Calculated properties

PBEsol predicts that IrMnHfGe (space group F-43m) has a shear modulus (Hill average) of 78.03 GPa, a Young's modulus (Hill average) of 209.8 GPa, an elastic constant C11 of 354.4 GPa, an elastic constant C12 of 160.1 GPa and an elastic constant C44 of 67.35 GPa.
PBEsol gives In3Au2Sb5 (space group C2/m) a density of states within about 0.2 eV of the Fermi level of 0.490 states/eV per atom.